DFT results

crystal  symmetry  case  theory  remark  effective activation energy for divacancy-mediated diffusion along the c axis at 300 °C (formation + migration) [eV]  effective diffusion activation energy, interstitial Hf, c direction, 300 °C, including formation and migration contributions [eV]
Al₃Hf  I4/mmm, #139  TiAl3-type (D0_22), 0.2 at.% Hf-rich  r2SCAN + dilute-defect thermodynamics  this method missed its lab check on diffusion in compounds; a lower path may exist  6.85  3.99